Simulation summary

We ran LDA + Landauer transport on substitutional Mn on the Co sublattice at the Σ5 (310)[001] symmetric tilt boundary in fluorite CoSi2 (segregant areal density 1.12 nm^-2) (remark: the same calculation in r2SCAN missed its lab check on pure metals' clean boundaries; a lower structure may exist; what a magnetic solute adds depends strongly on the functional; may not be converged) and found that its specific resistance of one spin channel alone (spin up) is 4.52 fΩ m² and its specific resistance of one spin channel alone (spin down) is 4.89 fΩ m².
When the etch step Cl2(g) → Cl (on a further Br) + Cl (on a further Ge), with the surface's Ge-Br parted, which frees BrCl (the first reaction of Cl2 near the Ge-Ge back bond of (*Ge)3GeBr) on (111) surface of germanium with one Br atop every top-layer Ge atom (lateral cell area of 1.25 nm²) is calculated with r2SCAN+rVV10, the zero-point correction to the activation barrier (from the adsorbed state) is -0.02 eV, the zero-point correction to the transition-state energy (relative to the separated reactants) is -0.01 eV, the zero-point correction to the adsorption energy before reaction is 0.01 eV and the zero-point correction to the reaction energy (from the separated reactants to the product) is 0.02 eV.
When a substitutional Zn impurity at the Al site adjacent to a vacancy on the N sublattice in aluminium nitride (net magnetization 0 μB (q = +2), 1 μB (q = +1)) is calculated with hybrid DFT (HSE06) (remark: such values missed their lab check), the emission width at 0 K (electron capture at charge +2) is 0.54 eV.
When orthorhombic antipolar ZrO2 (space group No. 61, Pbca) containing barium on 3.12% and tungsten on 3.12% of its cation sites (stress-free, Zr30BaWO64 SQS supercell, one configuration) is calculated with DFT (r2SCAN) (remark: not checked against measurements), the shortest edge of the pseudocubic cell is 5.067 Å, the middle edge of the pseudocubic cell is 5.120 Å and the longest edge of the pseudocubic cell is 5.283 Å.
When Ge impurity in hexagonal tantalum(III) nitride (P-6m2) (rich limits from the elemental reference phases or the onset of spontaneous vacancy formation, neglecting secondary compound phases) is calculated with DFT (r2SCAN) (remark: not checked against measurements), the equilibrium activation energy of diffusion as an interstitial, from its most stable site (Ta-rich) is 9.58 eV and the equilibrium activation energy of diffusion as an interstitial, from its most stable site (N-rich) is 11.76 eV.
We ran DFT (r2SCAN) on an O atom (bonded to 2 In and 2 Ga; 2.86 Å from the defect) at an O vacancy (charge 0; the missing O was bonded to 3 In and 1 Ga; nearest metals In at 1.7 Å, In at 2.0 Å, In at 2.4 Å, Ga at 2.4 Å and Ga at 3.4 Å) in indium gallium oxide (amorphous, 1 In per 1 Ga) (remark: such values missed their lab check; a learned potential made the glass) and found that its quadrupole coupling C_Q of ¹⁷O is -2.12 MHz and its field-gradient asymmetry η is 0.86.
We ran RPBE//rev-vdW-DF2 on atomic I adsorbed on Al-terminated γ-TiAl(110) precovered with 7.3 I per nm² (simulation cell of 1.37 nm² in the surface plane) (remark: the same calculation in rev-vdW-DF2 missed its lab check on clean surfaces; the surface itself rearranges; the layer has a lower arrangement that the search missed; the search may have missed a lower arrangement of the layer; may include a further rebuilding of the surface) and found that its adsorption energy (negative if bound) is -1.07 eV.
We ran r2SCAN molecular dynamics on one impact of a neutral 25 eV Ar atom on a-Al2O3 with F (reconstructed) (polar angle 0°, aim offset 0.1 Å from the middle of the largest open gap between the top atoms, incoming line 0.39 Å from Al (1.4 Å below top) and 1.55 Å from O (0.9 Å below top), 0 K substrate, depths below the host's highest atom, negative above it) (remark: one trajectory, not a mean; a learned potential made the glass) and found that its gain in potential energy (at 241.7 fs) is 7.87 eV.
We ran r2SCAN+rVV10 on a gain peak (mostly the O-H stretch of weakly hydrogen-bonded OH bonded to Mg and Si) in the infrared difference spectrum (after less before, reacting groups only, field normal to the surface, 20 cm-1 line width) of the step Mg-O-H* + HfCl4 → Mg-O-HfCl3* + HCl (earlier: MgCp2 binds at O-H and loses Cp as CpH, then H2O replaces the grafted group's Cp with OH, releasing CpH) on α-cristobalite SiO2(101) surface with 4.9 single silanol groups per nm² (lateral cell size 1.6 nm²) (remark: not checked against measurements; other bonds also changed, which the equation doesn't show; the product may have lower forms) and found that its infrared intensity gained (per cell, as that of one line of the same height) is 180 km/mol.
We ran r2SCAN+rVV10 on Nb on Sb's site in stibnite Sb2S3 (Pnma) (on the 4c site with 5 S neighbours at a mean 2.70 Å) (remark: the spin is unsure) and found that its local moment on the Nb atom (charge 0, in its PAW sphere) is 1.25 μB, its local moment on the Nb atom (charge -2, in its PAW sphere) is 1.25 μB and its local moment on the Nb atom (charge -4, in its PAW sphere) is 1.24 μB.
When a substitutional Cl impurity at the C site adjacent to a substitutional P impurity at the C site in 4H-carborundum (P6_3mc) (4H polytype, charge 0, on the C site with 4 Si at 1.88 to 1.90 Å and the C site with 4 Si at 1.89 Å, atom: Si with 2 C at 1.81 Å, 1 P at 2.10 Å and 2 Si at 2.42 to 2.43 Å, 2.1 Å from the defect) is calculated with HSE06 ΔSCF on r2SCAN geometries (remark: such values missed their lab check; the frozen core may make Si's shifts 10 to 20% too large), the core-level Si 2p binding-energy shift (relative to the same site in the perfect crystal) is -1.28 eV and the core-level Si 2p binding-energy shift (relative to the mean over Si's sites in the perfect crystal) is -1.26 eV.
When the Rh(C2H4)2(acac) adsorbate on Rh(211) in the presence of 5.6 pre-adsorbed CH3 per nm² (1.78 nm² cell, acac: acetylacetonate) is calculated with optB88-vdW//rev-vdW-DF2 (remark: the same calculation in rev-vdW-DF2 missed its lab check on clean surfaces), the adsorption energy (negative if bound) is -1.06 eV.